Formula, Space group, Case, Method, Remark, Result
spinel ZnGa2O4, Fd-3m, -, LDA, doubtful: it includes the strain energy of another functional's geometry, formation enthalpy -2.27 eV per atom
tetragonal La2AsS, P4/mmm, -, HISS, -, cell volume per atom 27.4 A^3/atom
tetragonal Cd2GeSiBi4, I-4, -, PBEsol, "metallic, and in good metals electrons carry most of the heat; the lattice part leaves out scattering by electrons, so may be too high", lowest zone-centre optic mode frequency (negative when imaginary) 10.14 cm^-1; orientation-averaged phonon thermal conductivity at 300 K 0.762 W m⁻¹ K⁻¹; lattice thermal conductivity perpendicular to the c axis at 300 K 0.847 W m⁻¹ K⁻¹; lattice contribution to the c-axis thermal conductivity at 300 K 0.593 W m⁻¹ K⁻¹; directionally averaged lattice thermal conductivity at 300 K without isotope scattering 0.766 W m⁻¹ K⁻¹
tetragonal In4C2SSe, I-4, -, PBEsol, -, elastic stiffness c13 67.94 GPa; elastic stiffness c33 108.5 GPa; elastic stiffness c44 51.48 GPa; Poisson's ratio (Hill) 0.309; longitudinal sound velocity vl (polycrystalline) 4.728 km/s; polycrystalline shear wave velocity 2.487 km/s
TaRh2Zn, I4/mmm, -, LDA, -, density of states within about 0.2 eV of the Fermi energy 0.316 states/eV per atom; avg. Fermi velocity vF 6.234 10⁵ m/s
tetragonal Nb2Hf2GeSi, P4mm, -, r2SCAN, without LO-TO splitting, highest-frequency Γ mode without LO–TO splitting 372 cm^-1
tetragonal LiRbNa2S2, P4mm, -, SOGGA11, -, formation enthalpy -0.69 eV per atom
rhombohedral LiAgTa2Se6, R3, -, LDA, -, conduction-band effective mass 0.35 m_e
orthorhombic Pb2Sb2O4BrCl, Amm2, -, PBEsol, -, lowest zone-centre optic mode frequency (negative when imaginary) 59.72 cm^-1; mean high-frequency relative permittivity 6.193; isotropically averaged refractive index n(λ → ∞) 2.489
trigonal B4N2PAs, P3m1, -, PBEsol, -, Debye temperature from elastic constants 952.3 K
rhombohedral Hg6ZnS2Se5, R3m, lattice fixed to that of Cd6ZnS2Se5, r2SCAN, -, lowest zone-centre optic mode frequency (negative when imaginary) 12.33 cm^-1
stannite Cu2HgSnSe4, -, -, PET-MAD-S 1.6+D3(BJ) (machine-learned potential), without LO-TO splitting, highest-frequency Γ mode without LO–TO splitting 226 cm^-1
orthorhombic Ca2Cu2Sn, Cmmm, -, HISS, -, computed electronic band gap 0.00 eV
rock-salt TiC, Fm-3m, -1% uniaxial strain along [111], LDA, without LO-TO splitting, highest-frequency Γ mode without LO–TO splitting 564 cm^-1
rhombohedral CaRhCl6, R-3m, -, SevenNet-l3i5 (machine-learned potential), doubtful: it relaxed to a cell whose proportions differ from the given one's by over 8%, cell volume per atom 37.1 A^3/atom
cubic YPd2Ga, Fm-3m, -, PET-OMAD-S (machine-learned potential), -, cell volume per atom 17.3 A^3/atom
tetragonal Zr4CuGa, I422, -, PBEsol, -, cell volume per atom 19.0 A^3/atom
trigonal SrZn2F6, P-31m, -1% uniaxial strain parallel to [1-100], PBEsol, -, cell volume per atom 14.1 A^3/atom
TiRhNi2, I4/mmm, -, r2SCAN+rVV10, -, total magnetic moment per atom 0.26 μ_B/atom
monoclinic ZnC2N2S2, C2/m, -, r2SCAN+rVV10, -, GH 12.69 GPa; Young's modulus (Voigt–Reuss–Hill average) 32.63 GPa; maximum phonon frequency at Γ (simulation cell) 2183 cm^-1; Poisson's ratio (Hill) 0.286
rhombohedral Na2SrPbCl6, R3, "[11-20], [1-100] shear strain component = +3.38%", PBEsol, without LO-TO splitting, highest-frequency Γ mode without LO–TO splitting 221 cm^-1
RhAuCuZn, Pmmm, -, HSE06, -, computed electronic band gap 0.00 eV
monoclinic AgIrCuAl3, P2/m, -, SevenNet-0 (machine-learned potential), -, bulk modulus K 102 GPa
trigonal HfZr3Sn2N2, P3m1, -, r2SCAN, -, formation enthalpy -1.20 eV per atom